DFT results

Task: estimate the r2SCAN result for In2Al3BiSb4 (R3m).
Answer: electronic permittivity by r2SCAN 12.12

Q: What does HSE06 give for AlMg30CuO32 (P4/mmm, no. 123)?
A: The formation energy is -2.7 eV per atom.

In experiments on LiNO3 (R-3c), the density is 2.33 g/cm³ (rhombohedral).
Task: estimate the rev-vdW-DF2 result for LiNO3 (R-3c, no. 167).
Answer: density 2.39 g/cm³ and energy above competing phases -267 meV/atom

Task: estimate the HSE06 result for Cu3O2 (Cmmm, no. 65).
Answer: formation energy -0.6 eV per atom

Q: What does Meep, on r2SCAN with the gap of HSE06 give for beta-TeO2?
A: The efficiency of a flat lens's zone at 532 nm is 37 %.

Task: estimate the r2SCANh result for Zn7Hg5S12 (I-4, no. 82).
Answer: static dielectric constant 12

Q: What does r2SCAN+rVV10 give for ordered Cs0.75Li0.25F (R-3c, no. 167)?
A: The shear modulus is 13 GPa and the Young's modulus is 33 GPa.

Q: What does r2SCAN give for Cr5BaS8 (C2/m, no. 12)?
A: The computed band gap is 0.0 eV.